{"formula": "tetragonal P4mm KNbO3(001) slab between two VN(001) contacts held at the same potential", "case": "16 cation planes thick, ending in NbO2 below and KO above, rock-salt VN strained to fit the film, started as one domain, polarized toward the top interface, polarity named as it started", "xc": "PBEsol with a finer k-mesh on r2SCAN+rVV10 geometries", "remark": "the same calculation in HSE06 missed its lab check; the film split into two opposed domains, so its polarization and field are only means; carriers spilled into the film in r2SCAN+rVV10, so barriers and fields reflect a pinned band edge, not the interface; rough, as the potential in the film isn't linear", "electron barrier (interface that the polarization points away from) [eV]": -0.30, "electron barrier (interface that the polarization points toward) [eV]": -0.69, "hole barrier (interface that the polarization points away from) [eV]": 1.79, "hole barrier (interface that the polarization points toward) [eV]": 2.18}
{"formula": "(0001)-oriented wurtzite Al0.86B0.14N between shorted (111)-oriented iridium electrodes", "case": "8 cation planes thick, ordered alloy with zigzag chains of the rarer cation, fcc Ir strained to fit the film, abrupt single-domain model", "xc": "r2SCAN+rVV10", "remark": "the same calculation in HSE06 missed its lab check", "electron barrier (interface that the polarization points away from) [eV]": 3.57, "electron barrier (interface that the polarization points toward) [eV]": 2.87, "hole barrier (interface that the polarization points away from) [eV]": 1.49, "hole barrier (interface that the polarization points toward) [eV]": 2.19}
{"formula": "a shorted capacitor of tetragonal (P4mm) KNbO3 (001) between Co-ended CoAl(001) electrodes", "case": "16 cation planes thick, ending in NbO2 below and KO above, CsCl-type CoAl strained to fit the film, abrupt single-domain model, polarized toward the top interface, reached by spontaneous reversal from the opposite polarity", "xc": "RPBE on r2SCAN+rVV10 geometries", "remark": "the same calculation in HSE06 missed its lab check; sensitive to the k-mesh; carriers spilled into the film in r2SCAN+rVV10, so barriers and fields reflect a pinned band edge, not the interface", "electron barrier (interface that the polarization points away from) [eV]": 0.29, "electron barrier (interface that the polarization points toward) [eV]": -0.21, "hole barrier (interface that the polarization points away from) [eV]": 1.35, "hole barrier (interface that the polarization points toward) [eV]": 1.85}
{"formula": "WZ Al0.86B0.14N(0001) between (0001)-oriented titanium plates with no voltage across them", "case": "8 cation planes thick, ordered alloy with zigzag chains of the rarer cation, hcp Ti strained to fit the film, single domain", "xc": "spin-polarized r2SCAN+rVV10 on geometries relaxed without spin", "remark": "the same calculation in HSE06 missed its lab check; an electrode reconstructed; an interface reacted", "electron barrier (interface that the polarization points away from) [eV]": 1.60, "electron barrier (interface that the polarization points toward) [eV]": 1.60, "hole barrier (interface that the polarization points away from) [eV]": 3.13, "hole barrier (interface that the polarization points toward) [eV]": 3.13}